{"formula": "monoclinic hafnium oxide", "sg": "P21/c", "case": "N_{O}–Zr_{Hf} complex, charge 0, spin 1/2, on the O site with 3 Hf at a mean 2.08 Å, about C1 symmetry, nucleus: Hf with 6 O at 2.06 to 2.26 Å and 1 N at 2.11 Å, 2.11 Å from the atom with the most spin", "xc": "hybrid DFT (HSE06)", "remark": "this charge is never the stable one; the isotropic part lacks core polarization", "smallest-magnitude principal value of the ¹⁷⁷Hf hyperfine tensor [MHz]": -19.1, "¹⁷⁷Hf principal hyperfine coupling constant (middle by magnitude) [MHz]": -23.5, "principal component of A(¹⁷⁷Hf) with the largest absolute value [MHz]": -24.6}